InGaZnO4 (amorphous, 6.9 surface OH per nm²), surface In atom (bonded to 5 O, and to O of the adsorbate; 1.2 Å below the adsorbate-free surface's top heavy atom) beside the adsorbed product of the step O-ZrCl3* + H2O → O-ZrCl2(OH)* + HCl (earlier: ZrCl4 binds at O-H and loses Cl as HCl), 0.86 nm⁻² coverage | r²SCAN on r²SCAN+rVV10 geometries (remark: one small patch, and a learned potential made the glass; the surface is metastable, as it has a lower form; the product may have lower forms) | Q_Bader of In (ground state): 1.98 e | final-state Bader charge of In, including the core-hole charge: 2.44 e
hydrogen-passivated Si(100)-2×1 surface with a single H on every dimer atom, In atom (in C2H6In; bonded to 2 C, and to Si of the surface) of the adsorbed product of the step Si-H* + InMe3 → Si-InMe2* + CH4, 0.85 nm⁻² coverage | r²SCAN on r²SCAN+rVV10 geometries (remark: the product may have lower forms) | Q_Bader of In (ground state): 0.96 e | final-state Bader charge of In, including the core-hole charge: 1.13 e | ΔN_Bader of the adsorbate (core-hole state minus ground state, overestimates charge transfer): 0.54